Calculated properties

Task: estimate the r²SCAN+rVV10 result for Au₂GeTe₃ (space group Imm2, #44).
Answer: nearest neighbours (Ge–Te) 2.62 Å and nearest neighbours (Au–Te) 2.68 Å

Task: estimate the r²SCAN+rVV10 result for Sr₃BiTe₄ (space group I4/mmm, #139).
Answer: reflectance (450 nm) 22 %, reflectance (550 nm) 14 %, reflectance (633 nm) 16 % and reflectance (650 nm) 32 %